Simulation summary

According to DFT-PBEsol, SnPbSi4C2Ge4 (Cm) (remark: doubtful: it relaxed to a cell whose proportions differ from the given one's by over 8%) has a DOS within ~0.4 eV of E<sub>F</sub> of 0.077 states/eV per atom and a mixing energy relative to SnSi<sub>2</sub>CGe<sub>2</sub> and PbSi<sub>2</sub>CGe<sub>2</sub> in the P3m1 structure of -1.795 meV atom⁻¹.
According to DFT-PBEsol, rhombohedral NiPd<sub>2</sub>Cu<sub>3</sub>P<sub>6</sub> (R-3, no. 148) has a DOS within ~0.4 eV of E<sub>F</sub> of 0.401 states/eV per atom, an arithmetic mean of the Voigt and Reuss shear moduli of 31.04 GPa, an E<sub>Hill</sub> of 86.72 GPa, a max. Γ phonon freq. (computed cell) of 340.6 1/cm, a mixing energy relative to NiCuP<sub>2</sub> and PdCuP<sub>2</sub> in the P-3m1 structure of 17.94 meV atom⁻¹ and a Poisson's ratio (Voigt–Reuss–Hill average) of 0.397.
According to DFT (r2SCAN), PdNi (R-3m) has a DOS within ~0.4 eV of E<sub>F</sub> of 0.716 states/eV per atom, a spin polarization near the Fermi level of -55.57 % and a maximum local spin moment of 1.016 μB.
According to DFT (LDA), tetragonal ScIrCoAl (I-4m2, no. 119) has a DOS within ~0.4 eV of E<sub>F</sub> of 0.319 states/eV per atom.
At the hybrid DFT (HSE06) level, TiMo3 (Immm) shows a DOS within ~0.4 eV of E<sub>F</sub> of 0.663 states/eV per atom.
According to hybrid DFT (HSE06), WCu (P-1) has a DOS within ~0.4 eV of E<sub>F</sub> of 0.470 states/eV per atom.
At the AM05 level, cubic MnIn<sub>12</sub> (Im-3, no. 204) shows a DOS within ~0.4 eV of E<sub>F</sub> of 0.502 states/eV per atom, a spin polarization near the Fermi level of -15.88 % and a maximum local spin moment of 3.493 μB.
At the DFT-PBEsol level, monoclinic Cd<sub>3</sub>Sn<sub>3</sub>Se<sub>2</sub>Te<sub>4</sub> (C2/m, no. 12) shows a DOS within ~0.4 eV of E<sub>F</sub> of 0.227 states/eV per atom, an arithmetic mean of the Voigt and Reuss shear moduli of 20.18 GPa, an E<sub>Hill</sub> of 53.73 GPa, a Poisson's ratio (Voigt–Reuss–Hill average) of 0.332, a longitudinal sound speed in the polycrystalline material of 3.411 km s⁻¹ and a polycrystalline shear wave velocity of 1.712 km s⁻¹.
According to DFT-PBEsol, triclinic AgGeSiAsP<sub>2</sub> (P1, no. 1) has a DOS within ~0.4 eV of E<sub>F</sub> of 0.181 states/eV per atom, an arithmetic mean of the Voigt and Reuss shear moduli of 27.98 GPa, an E<sub>Hill</sub> of 74.92 GPa, a max. Γ phonon freq. (computed cell) of 477.8 1/cm, a mixing energy relative to AgGeSiP<sub>3</sub> and AgGeSiAs<sub>3</sub> in the Cm structure of 4.809 meV atom⁻¹ and a Poisson's ratio (Voigt–Reuss–Hill average) of 0.339.
At the hybrid DFT (HSE06) level, fluorite-type PtAl<sub>2</sub> shows a DOS within ~0.4 eV of E<sub>F</sub> of 0.346 states/eV per atom.
At the DFT (r2SCAN) level, orthorhombic MgY<sub>2</sub>Al (Immm, no. 71) shows a DOS within ~0.4 eV of E<sub>F</sub> of 0.566 states/eV per atom.
At the DFT (LDA) level, tetragonal Au<sub>4</sub>In<sub>2</sub>Sn<sub>3</sub>BiSb<sub>2</sub> (I-42m, no. 121) shows a DOS within ~0.4 eV of E<sub>F</sub> of 0.443 states/eV per atom.
At the BEEF-vdW level, orthorhombic AgIn<sub>2</sub>NiBi<sub>2</sub> (F222, no. 22) shows a DOS within ~0.4 eV of E<sub>F</sub> of 0.532 states/eV per atom.
At the HISS level, trigonal VMoSi<sub>4</sub>C<sub>6</sub> (P3m1, no. 156) shows a DOS within ~0.4 eV of E<sub>F</sub> of 0.179 states/eV per atom.
At the WC level, orthorhombic La<sub>2</sub>CuAuZn<sub>4</sub>Sn<sub>2</sub> (Amm2, no. 38) shows a DOS within ~0.4 eV of E<sub>F</sub> of 0.415 states/eV per atom.
At the PBEsol+D3(BJ) level, rhombohedral ordered Mg<sub>0.25</sub>Cd<sub>0.75</sub>Ge<sub>2</sub> (R-3m, no. 166) shows a DOS within ~0.4 eV of E<sub>F</sub> of 0.297 states/eV per atom.
According to WC, tetragonal CoAgNi<sub>4</sub>Ga<sub>2</sub> (I4/mmm, no. 139) has a DOS within ~0.4 eV of E<sub>F</sub> of 0.993 states/eV per atom, a spin polarization near the Fermi level of -51.45 % and a maximum local spin moment of 1.435 μB.
At the HSEsol level, tetragonal LaAg<sub>4</sub> (I4/mmm, no. 139) shows a DOS within ~0.4 eV of E<sub>F</sub> of 0.377 states/eV per atom and a max. Γ phonon freq. (computed cell) of 199.6 1/cm.
At the DFT (r2SCAN) level, Zr8SiGe3 (P422) shows a DOS within ~0.4 eV of E<sub>F</sub> of 0.491 states/eV per atom, a max. Γ phonon freq. (computed cell) of 319.2 1/cm and a mixing energy relative to Zr<sub>2</sub>Si and Zr<sub>2</sub>Ge in the I4/mcm structure of 1.208 meV atom⁻¹.
At the WC level, L12 TiIr<sub>3</sub> shows a DOS within ~0.4 eV of E<sub>F</sub> of 0.712 states/eV per atom.
According to TM, monoclinic Ti<sub>3</sub>S<sub>3</sub>Se<sub>2</sub>Te (Cm, no. 8) has a DOS within ~0.4 eV of E<sub>F</sub> of 0.358 states/eV per atom.
According to DFT-PBEsol, monoclinic Co<sub>5</sub>Ge (P2/m, no. 10) (remark: doubtful: it relaxed to a cell whose proportions differ from the given one's by over 8%) has a DOS within ~0.4 eV of E<sub>F</sub> of 1.258 states/eV per atom, a spin polarization near the Fermi level of -41.71 % and a maximum local spin moment of 1.405 μB.
According to optB86b-vdW, tetragonal AlPt (P4/mmm, no. 123) has a DOS within ~0.4 eV of E<sub>F</sub> of 0.344 states/eV per atom.
At the hybrid DFT (HSE06) level, Pt10GaSn (P-1) shows a DOS within ~0.4 eV of E<sub>F</sub> of 0.557 states/eV per atom and a mixing energy relative to Pt<sub>5</sub>Sn and Pt<sub>5</sub>Ga in the C2/m structure of 2.803 meV atom⁻¹.
At the DFT-PBEsol level, orthorhombic Co<sub>4</sub>HfZrGe<sub>4</sub> (Cmmm, no. 65) shows a DOS within ~0.4 eV of E<sub>F</sub> of 0.689 states/eV per atom, an arithmetic mean of the Voigt and Reuss shear moduli of 84.60 GPa, an E<sub>Hill</sub> of 219.6 GPa, a max. Γ phonon freq. (computed cell) of 353.5 1/cm, a mixing energy relative to Co<sub>2</sub>ZrGe<sub>2</sub> and Co<sub>2</sub>HfGe<sub>2</sub> in the I4/mmm structure of 0.014 meV atom⁻¹ and a Poisson's ratio (Voigt–Reuss–Hill average) of 0.298.
According to DFT-PBEsol, Ir5RhCo4 (Amm2) has a DOS within ~0.4 eV of E<sub>F</sub> of 1.314 states/eV per atom, a spin polarization near the Fermi level of -3.13 %, a maximum local spin moment of 1.078 μB and a mixing energy relative to Rh<sub>3</sub>Co<sub>2</sub> and Ir<sub>3</sub>Co<sub>2</sub> in the I4/mmm structure of -5.920 meV atom⁻¹.
At the TASK level, trigonal Cd<sub>3</sub>Sn<sub>3</sub>Se<sub>5</sub>Te (P3m1, no. 156) (at the lattice parameters of Cd<sub>3</sub>Zn<sub>3</sub>Se<sub>5</sub>Te) shows a DOS within ~0.4 eV of E<sub>F</sub> of 0.234 states/eV per atom.
At the vdW-DF-C09 level, monoclinic NbPd<sub>2</sub> (C2/m, no. 12) shows a DOS within ~0.4 eV of E<sub>F</sub> of 0.623 states/eV per atom.
According to SG4, monoclinic Ta<sub>4</sub>P<sub>4</sub>Te<sub>3</sub>Se (C2, no. 5) has a DOS within ~0.4 eV of E<sub>F</sub> of 0.450 states/eV per atom and a mixing energy relative to TaPSe and TaPTe in the Immm structure of 15.80 meV atom⁻¹.
According to hybrid DFT (HSE06), rhombohedral Y<sub>6</sub>BiO<sub>12</sub> (R-3, no. 148) (-2.4% uniaxial deformation along [0001]) has a DOS within ~0.4 eV of E<sub>F</sub> of 0.462 states/eV per atom, an energy relative to the unstrained structure of 5.547 meV atom⁻¹ and a tension-positive uniaxial stress of -5.379 GPa.
At the DFT-PBEsol level, trigonal Al<sub>3</sub>N<sub>2</sub>P (P3m1, no. 156) shows a DOS within ~0.4 eV of E<sub>F</sub> of 0.068 states/eV per atom.
According to DFT (r2SCAN), Ir2PdZn3 (P4/mmm) has a DOS within ~0.4 eV of E<sub>F</sub> of 0.501 states/eV per atom and a max. Γ phonon freq. (computed cell) of 239.4 1/cm.